Calculated properties

According to r²SCAN+rVV10//rev-vdW-DF2, the reaction MoO2(acac)2(g) + 11/2 O2(g) → Mo(s) + 10 CO(g) + 7 H2O(g) (acac: acetylacetonate) (remark: this method missed its lab check, putting depositions too far uphill) has an electronic energy of reaction of -8.39 eV, a Gibbs free energy of reaction at 200 °C and 1 bar partial pressure of each gas of -16.87 eV, a Gibbs free energy of reaction at 300 °C and 1 bar partial pressure of each gas of -18.51 eV and a Gibbs free energy of reaction at 400 °C and 1 bar partial pressure of each gas of -20.13 eV.